Calculated properties

CrGaS2Br2 (Pmm2), sheet, 1 layer by LDA -> ionization energy 5.96 eV